Calculated properties

With r2SCAN ΔSCF, we obtain for the H interstitial complexed with a Sc-on-Hf substitution in ordered Hf₀.₅Zr₀.₅O₂ (space group Pc) (polar orthorhombic phase, Hf and Zr in alternate (001) planes, charge -2, atom: Hf with 1 H at 2.00 Å and 7 O at 2.07 to 2.43 Å, 2.0 Å from the defect) (remark: such values missed their lab check, which had only other elements; the frozen core may make Hf's shifts 10 to 20% too large) a Hf 4f core-level binding energy shift from the defect-free crystal of -0.43 eV, a Hf 4f initial-state CLS vs. defect-free bulk of -0.28 eV and a final-state contribution to the Hf 4f core-level shift relative to the perfect crystal of -0.15 eV.
Calculations on a Hf atom (bonded to 6 O at 2.04 to 2.22 Å; 5.2 Å from the defect's centre; at the interface) at an O vacancy with added N (charge +4; spin moment 1 μB; at the interface) in a stack of amorphous HfO₂ on an amorphous InGa₃Zn₂O₈ substrate with PBEsol ΔSCF on HSE06 geometries (remark: atoms' shifts narrowly missed their lab check; one small model of the interface; the mean of any spin-split line; includes a wider rearrangement of the stack; atoms move off their sites; the frozen core made Hf's shifts 21% too large in test molecules) yield a Hf 4f chemical shift from the average binding energy in the bulk-like region of the amorphous HfO₂ in the absence of the defect of 0.37 eV.
Calculations on the H interstitial complexed with a N-on-O substitution in zircon-type hafnium orthosilicate (charge +2, atom: Hf with 7 O at 2.01 to 2.43 Å and 1 N at 2.20 Å, 2.2 Å from the defect) with PBEsol ΔSCF on r2SCAN geometries (remark: such values missed their lab check, which had only other elements; the frozen core may make Hf's shifts 10 to 20% too large) yield a Hf 4f core-level binding energy shift from the defect-free crystal of 0.59 eV.
Calculations on Ge on Y's site next to Hf on Y's site in cubic Y2O3 (space group Ia-3) (charge -2, on the Y site with 6 O at 2.28 Å and the Y site with 6 O at 2.25 to 2.33 Å, atom: Hf with 6 O at 1.97 to 2.22 Å, part of the defect) with r2SCAN ΔSCF (remark: such values missed their lab check, which had only other elements; the frozen core may make Hf's shifts 10 to 20% too large; less sure, as charge may have moved towards the hole) yield a Hf 4f core-level shift with respect to Hf_Y in the +1 charge state of -1.29 eV and a final-state contribution to the Hf 4f core-level shift relative to Hf on the Y site in charge state +1 of -0.09 eV.
Calculations on Hf on La's site next to interstitial H in hexagonal La2O3 (space group P-3m1) (charge +2, on the O site with 4 La at 2.37 to 2.45 Å, atom: Hf with 5 O at 2.01 to 2.12 Å and 1 H at 2.51 Å, part of the defect) with HSE06 ΔSCF on r2SCAN geometries (remark: such values missed their lab check, which had only other elements; the frozen core may make Hf's shifts 10 to 20% too large) yield a Hf 4f core-level shift with respect to Hf_La in the +1 charge state of 0.00 eV.
Calculations on a S-on-O substitution complexed with an In-on-Hf substitution in monoclinic hafnia (charge +3, on the O site with 4 Hf at 2.14 to 2.25 Å, atom: Hf with 6 O at 1.97 to 2.34 Å and 1 S at 2.67 Å, 2.4 Å from the defect) with PBEsol ΔSCF on r2SCAN geometries (remark: such values missed their lab check, which had only other elements; the frozen core may make Hf's shifts 10 to 20% too large) yield a Hf 4f core-level binding energy shift from the defect-free crystal of 0.37 eV.
Calculations on a Hf atom (bonded to 5 O at 1.94 to 2.18 Å; 2.2 Å from the defect's centre; 0.4 Å into the amorphous SiO2 from the SiO2/HfO2 interface nearest the channel's upper face) at an O vacancy (charge 0; 1.0 Å into the amorphous SiO2 from the SiO2/HfO2 interface nearest the channel's upper face) in a stack of (110) silicon with HfO₂ over an interlayer of SiO₂ with PBEsol ΔSCF on HSE06 geometries (remark: atoms' shifts narrowly missed their lab check; one small model of the interface; a final state kept from drawing electrons into an empty level; the frozen core made Hf's shifts 21% too large in test molecules; includes this model's interface dipole) yield a Hf 4f chemical shift from the average binding energy in the bulk-like region of the amorphous HfO₂ in the absence of the defect of 0.26 eV, a Hf 4f initial-state shift with respect to the average binding energy in the interior of the amorphous HfO₂ without the defect of 0.42 eV and a final-state contribution to the Hf 4f core-level shift relative to the mean line inside defect-free amorphous HfO₂ of -0.16 eV.
With PBEsol ΔSCF on HSE06+D3(BJ) geometries, we obtain for a Hf atom (bonded to 5 O at 2.03 to 2.27 Å and 1 S at 2.48 Å; 2.0 Å from the defect's centre; 2.2 Å into the amorphous HfO2 from the interface) at an O vacancy (charge 0; 1.1 Å into the amorphous HfO2 from the interface) in a stack of single-layer MoS₂ with an amorphous HfO₂ overlayer (remark: atoms' shifts narrowly missed their lab check; one small model of the interface; includes a wider rearrangement of the stack; atoms move off their sites; the frozen core made Hf's shifts 21% too large in test molecules) a defect-induced shift in the Hf 4f binding energy of the same atom of 0.08 eV, an initial-state term of ΔEB(Hf 4f) relative to the same atom in the defect-free model of 0.29 eV and a final-state component of the Hf 4f CLS vs. the same atom in the defect-free cell of -0.21 eV.